- SiH<sub>2</sub>I* → SiHI* + H* on the Si-terminated tetragonal MoSi<sub>2</sub>(112) surface: rev-vdW-DF2 (remark: not checked against measurements) reaction energy E<sub>rxn</sub>, non-interacting separate adsorbates -0.38 eV
- reaction O2* → 2 O* on Ru(0001) precovered with 1.3 chd per nm², 1.59 nm² cell, chd: 1,3-cyclohexadiene: optB88-vdW//rev-vdW-DF2 (remark: not checked against measurements; an adsorbed state may be short-lived; the search may have missed a lower arrangement of the layer) reaction energy E<sub>rxn</sub>, non-interacting separate adsorbates -3.72 eV
- the reaction RhCp(CO)* → Rh(CO)* + (Cp)* on Rh(211): RPBE//rev-vdW-DF2 (remark: this method puts whole depositions too far uphill) reaction energy E<sub>rxn</sub>, non-interacting separate adsorbates -0.04 eV
- bare Mo(110) surface, reaction Mo(NtBu)2(NMe2)2 → Mo(NtBu)(NMe2)2* + NtBu* (Mo(NtBu)2(NMe2)2 = bis(tert-butylimido)bis(dimethylamido)molybdenum) at a full inhibitor layer of acetic acid (bound by AcOH → C2H3O* + O* + ½ H2; 3.9 per nm²), less one molecule per cell,, slab cell with a surface area of 1.54 nm²: r2SCAN+rVV10 (remark: not checked against measurements; the inhibitors move aside, over an unknown barrier) ΔE<sub>r</sub> for forming the adsorbed products from the non-interacting reactants -1.57 eV
- non-crystalline Al<sub>2</sub>O<sub>3</sub> with 7.2 surface OH groups per square nanometer, reaction SnCl4 → SnCl3* + Cl*, slab cell with a surface area of 1.11 nm²: r2SCAN+rVV10 (remark: not checked against measurements; one patch of a glass that a learned potential made; other bonds change too; the slab has a lower form) ΔE<sub>r</sub> for forming the adsorbed products from the non-interacting reactants -1.19 eV
- non-crystalline SiO<sub>2</sub> with 4.1 surface OH groups per square nanometer, reaction O-H* + MoCl5 → O-MoCl4* + HCl at a full inhibitor layer of (3-aminopropyl)triethoxysilane (bound by APTES + H* → SiC7H18NO2* + C2H6O; 1.4 per nm²), slab cell with a surface area of 1.45 nm²: rev-vdW-DF2//r2SCAN+rVV10 (remark: not checked against measurements; one patch of a glass that a learned potential made; the separated products may be too high; the slab has a lower form) ΔE<sub>rxn</sub> (separated reactants → separated products) 0.33 eV
- Ir(acac)(CO)* → Ir(CO)* + acac* on Ir(111), acac: acetylacetonate: rev-vdW-DF2 (remark: this method puts whole depositions too far uphill) reaction energy E<sub>rxn</sub>, non-interacting separate adsorbates 0.37 eV
- the reaction CH3NCH2* → CH3NCH* + H* on Al/Co-terminated CoAl(110): RPBE//rev-vdW-DF2 (remark: not checked against measurements) reaction energy E<sub>rxn</sub>, non-interacting separate adsorbates -0.54 eV
- Cl-terminated Si<sub>0.5</sub>Ge<sub>0.5</sub>(100)-(2×1) with one Cl per dimer atom, etch step (*Ge)SiCl3 → *GeCl + SiCl2(g) (SiCl2 leaving; once the site has reacted with 2 Cl2), at the Si that starts bonded to Cl at 2.07, Cl at 2.07, Cl at 2.08, Cl at 2.69 and Ge at 2.55 Å, whose 2.07 Å bond breaks, whose 2.55 Å bond breaks, 1.22 nm² cell: r2SCAN+rVV10 (remark: not checked against measurements; includes the strain of a crowded layer; may include the relief of strain in an etched pit; one random arrangement of the alloy; other bonds change too) reaction energy (to the adsorbed products, before desorption) 0.95 eV
- decomposition of chemisorbed or physisorbed CH<sub>3</sub>NH to surface-bound CH<sub>2</sub>NH and H on Hf/N-terminated HfN(100): optB88-vdW//rev-vdW-DF2 (remark: not checked against measurements; the program warned about an electronic state) reaction energy E<sub>rxn</sub>, non-interacting separate adsorbates 0.05 eV